DFT results

Q: What does PBEsol+DMFT give for MnTeS2 (R-3m) (-2% biaxial strain in the (0001) plane)?
A: The calculated energy band gap is 0.00 eV.

Task: estimate the r2SCAN+SOC result for Sn3In3Au4Sb2 (R3m).
Answer: calculated energy band gap 0.00 eV

Task: estimate the MN12-SX result for Pb2Zr3O8 (C2/m) (+1% biaxial strain in the (010) plane) (remark: doubtful: the k-points may have missed a band edge, or a crossing of bands).
Answer: calculated energy band gap 4.46 eV

Task: estimate the rVV10 result for C7H3F2N (P21/m).
Answer: calculated energy band gap 3.18 eV